Simulation summary

| compound | system | method | remark | result |
|---|---|---|---|---|
| reaction Zn(C2H5)2* → Zn(C2H5)* + C2H5* on Ir(111) precovered with 2.5 Me-amd per nm² | 1.61 nm² cell, Me-amd: N,N'-dimethylacetamidinate | RPBE//rev-vdW-DF2 | the saddle is mainly another motion than the bond's breaking | transition-state energy referenced to the vapor-phase reactant 1.04 eV |
| reaction Mo(CH2CHCH2)Cp(CO)2* → Mo(CH2CHCH2)Cp(CO)* + CO* on Mo(110) precovered with 4.6 O per nm² | lateral cell area: 1.75 nm² | RPBE//rev-vdW-DF2 | any barrier to entering the layer is left out | transition-state energy referenced to the vapor-phase reactant -1.39 eV |
| CH3CH2OH* → CH3CH2O* + H* on Ru(0001) at a p-cymene precoverage of 0.6 nm⁻² | 1.59 nm² cell, cymene: p-cymene | r²SCAN+rVV10//rev-vdW-DF2 | the same calculation in rev-vdW-DF2 missed its lab check on clean surfaces' barriers; any barrier to entering the layer is left out | transition-state energy referenced to the vapor-phase reactant -0.36 eV |
| reaction Rh(C2H4)2(Cp)* → Rh(C2H4)2* + (Cp)* on Rh(111) precovered with 10.2 O per nm² | lateral cell area: 1.57 nm² | r²SCAN+rVV10//rev-vdW-DF2 | the same calculation in rev-vdW-DF2 missed its lab check on clean surfaces' barriers; the barrier may be too high, as the path starts above the reactants' lowest state; DFT didn't follow the whole path; the slab's lower magnetic state isn't used | transition-state energy referenced to the vapor-phase reactant -0.03 eV |
| reaction SiH3CH3* → CH3* + SiH3* on the Co/Si termination of CoSi(100) precovered by Cl at 8.5 per nm² | lateral cell area: 1.17 nm² | rev-vdW-DF2 | this method missed its lab check on clean surfaces' barriers; the saddle has no imaginary mode on a rigid slab; the layer rearranges into a higher form than its reference, and a lower one may exist | transition-state energy referenced to the vapor-phase reactant 2.47 eV |
| the reaction Ni(iPr-amd)2* → Ni(CH3CH(CH3)NC(CH2)NCH(CH3)CH3)(iPr-amd)* + H* on Ni/Si-terminated NiSi(111) precovered with 3.9 CH3 per nm² | 1.54 nm² cell, iPr-amd: N,N'-diisopropylacetamidinate | rev-vdW-DF2 | this method missed its lab check on clean surfaces' barriers; the surface itself rearranges; the layer rearranges into a higher form than its reference, and a lower one may exist | transition-state energy referenced to the vapor-phase reactant 0.40 eV |
| reaction Cu(acac)2* → Cu(acac)* + acac* on Al-terminated θ-CuAl2(001) precovered with 1.1 acac per nm² | 1.83 nm² cell, acac: acetylacetonate | r²SCAN+rVV10//rev-vdW-DF2 | the same calculation in rev-vdW-DF2 missed its lab check on clean surfaces' barriers; the saddle has no imaginary mode on a rigid slab | transition-state energy referenced to the vapor-phase reactant -4.66 eV |
| SiH2I2* → SiHI2* + H* step on PtSi(011) with Si termination, axes b < a < c, and 6.3 I per nm² preadsorbed | lateral cell area: 1.58 nm² | r²SCAN+rVV10//rev-vdW-DF2 | the same calculation in rev-vdW-DF2 missed its lab check on clean surfaces' barriers | transition-state energy referenced to the vapor-phase reactant 1.46 eV |
| MoO2Br–Br bond-breaking step MoO2Br2* → MoO2Br* + Br* on Si-terminated t-MoSi2(112) with 4.0 N(CH3)2 nm⁻² preadsorbed | lateral cell area: 1.24 nm² | optB88-vdW//rev-vdW-DF2 | the same calculation in rev-vdW-DF2 missed its lab check on clean surfaces' barriers; the saddle has no imaginary mode on a rigid slab; the surface itself rearranges; any barrier to entering the layer is left out | transition-state energy referenced to the vapor-phase reactant -2.47 eV |
| AlCl3(ads) → AlCl2(ads) + Cl(ads) on Al3Ti(110) (Al termination, Al precoverage 17.1 nm⁻²) | lateral cell area: 1.4 nm² | RPBE//rev-vdW-DF2 | - | transition-state energy referenced to the vapor-phase reactant -0.37 eV; coverage-induced shift of the transition-state energy from its clean-surface value, both relative to the gas phase 0.60 eV |
| SiHCl3* → SiCl3* + H* reaction on Ru-precovered (16.5 Ru/nm²) RuSi(110) of CsCl type with Ru/Si termination | lateral cell area: 0.97 nm² | r²SCAN+rVV10//rev-vdW-DF2 | the same calculation in rev-vdW-DF2 missed its lab check on clean surfaces' barriers; the program warned about an electronic state; the saddle is mainly another motion than the bond's breaking | transition-state energy referenced to the vapor-phase reactant -0.99 eV |
| the reaction Sc(Me-amd)Cp2* → ScCp2* + Me-amd* on Al/Sc-terminated Al3Sc(111) precovered with 10.3 Sc per nm² | 2.03 nm² cell, Me-amd: N,N'-dimethylacetamidinate | optB88-vdW//rev-vdW-DF2 | the same calculation in rev-vdW-DF2 missed its lab check on clean surfaces' barriers; the barrier may be far too high, as the path may not begin at the reactant's lowest pose | transition-state energy referenced to the vapor-phase reactant -3.14 eV |